Substitutional O on the N site (site 2 of 2) in MgCN₂ (magnesium cyanamide) (Pnma) (1 in 16) was studied in HSE06, where its cell parameter a equals 10.80 angstrom, its cell length b equals 3.264 angstrom, its c-axis length equals 4.817 angstrom, its mean dopant–nearest-neighbour distance equals 1.301 angstrom and its change in average atomic volume equals -0.016 %.